Simulation summary

Within DFT (r2SCAN), BaGe3 (barium germanide) (space group P63/mmc) is found to have a ρ_calc of 5.65 g/cc, a decomposition energy ΔE_d (compound minus competing phases) of 84 meV atom⁻¹, an E_coh per atom of 3.80 eV per atom and an electronic DOS g(E_F) of 0.34 per eV per atom. Mg3Hg12VSe16 (magnesium mercury vanadium selenide) (space group R3m) was studied in r²SCAN+rVV10, where its E_form equals -0.47 eV per atom. PF5 (space group P63/mmc) was studied in r²SCAN+rVV10, where its E_form equals -2.83 eV per atom. H_i in HfTi2C3 (hafnium titanium carbide) (space group Immm) was studied in DFT (r2SCAN), where its change in total magnetic moment of the cell on adding one H atom equals 0.00 μ_B. CdGa2GeN4 (space group I-42m) was studied in DD-r²SCANH with spin-orbit coupling, where its E_g^dir − E_g (DD-r2SCANH) equals 0.00 eV. In experiments on LiN3 (C2/m), the density is 1.83 g/cm³ (298 K). Within r²SCAN+rVV10, LiN3 (space group C2/m) is found to have a ρ_calc of 1.95 g/cc, a decomposition energy ΔE_d (compound minus competing phases) of 51 meV atom⁻¹ and an E_coh per atom of 4.22 eV per atom. Within HSE06, as a correction to r²SCAN+rVV10, the (11-20) face of CdGaSbSe (space group R3m) (against: Si) is found to have an ionization potential from the HSE06 hybrid functional of 5.15 eV and a HSE06 electron affinity of 4.18 eV. Within DFT (r2SCAN), La2Pd6As (lanthanum palladium arsenide) (space group Fm-3m) is found to have a magnetic moment of 0.00 μB/atom. The (100) face of orthorhombic calcium zirconate (space group Pnma) was studied in DFT (r2SCAN), where its specific surface energy equals 1.38 J/m^2. Gd5Bi3 (space group P63/mcm) was studied in r²SCAN+rVV10, where its cell volume per atom equals 29.7 A^3/atom. Nb4GaB (niobium gallium boride) (space group P4/mcc) was studied in RPBE, where its RPBE adsorption energy of O equals -2.179 eV. FeTi16Sn3O40 (iron titanium tin oxide) (space group P1) was studied in DFT (r2SCAN), where its ρ_calc equals 4.71 g/cc, its decomposition energy ΔE_d (compound minus competing phases) equals 33 meV atom⁻¹ and its E_coh per atom equals 6.36 eV per atom. the Y-Co-Os compound YCoOs (space group Imma) was studied in DFT (r2SCAN), where its largest atom-resolved magnetic moment equals 1.64 μ_B, its μ_0M_s equals 0.00 T, its magnitude of the spin polarization at the Fermi level equals 0.00 % and its min(E_non-FM) − E_FM equals -42 meV per magnetic atom. The (0001) face of KCu4Sb2 (potassium copper antimonide) (space group R-3m) was studied in DFT (r2SCAN), where its specific surface energy equals 0.41 J/m^2. Rb(O2)3 (space group C2/c) was studied in DFT (r2SCAN), where its shear modulus G equals 8 GPa and its E-modulus equals 20 GPa. Within DFT (r2SCAN), Ba3Ir(CN)3 (space group P63/m) is found to have a shear modulus G of 22 GPa and an E-modulus of 58 GPa.